Compound; Symmetry; Case; Theory; Average DOS within approximately ±0.2 eV of the Fermi level [states/eV per atom]; Average Fermi velocity [10⁵ m/s]
Hg3Sb; #47; at a pressure of 4 GPa; PBE+D3(BJ); 0.424; 9.382